First-principles data

* MgPt2Ni (P4/mmm), FM state: HSE06 hybrid DFT magnetization M 0.37 μB per atom